DFT results

We ran GGA-PBEsol on MgK2Br2I2 in No. 139 and found that its elastic stiffness c44 is 4.12 GPa, its highest phonon frequency at q = 0 for the cell used in the calculation is 223.6 1/cm, its Poisson's ratio νH in the Hill approximation is 0.306, its longitudinal sound speed in the polycrystalline material is 2.785 km/s, its transverse elastic wave velocity in the polycrystal is 1.472 km/s and its elastic Debye temperature θD is 150.2 K.